monoclinic hafnium(IV) oxide (space group P21/c), B(Hf), total spin moment of 2 μB in the +1 charge state and 1 μB in the 0 charge state by HISS (remark: it has rearranged away from the named sites; the same atoms are lower as another defect; such values missed their lab check) => reorganization energy in charge state +1, from the optimized geometry of charge state 0 1.37 eV, Huang–Rhys S of the final charge state +1 after a vertical transition at the geometry of charge state 0 44, effective phonon energy at charge +1, +1/0 configuration coordinate 27 meV, reorganization energy in charge state 0, from the optimized geometry of charge state +1 1.49 eV, Huang–Rhys S of the final charge state 0 after a vertical transition at the geometry of charge state +1 45, effective phonon energy at charge 0, +1/0 configuration coordinate 29 meV